Task: estimate the DFT (r2SCAN) result for B on C's site in C (Fd-3m).
Answer: Bader charge of the B atom in charge state 0 1.99 e and Bader charge of the B atom in charge state -1 2.00 e

Task: estimate the DFT (r2SCAN) result for the point defect B<sub>i</sub> in cubic aluminum arsenide (remark: the guest may have taken a host atom's site).
Answer: Bader charge of the B atom in charge state +3 0.26 e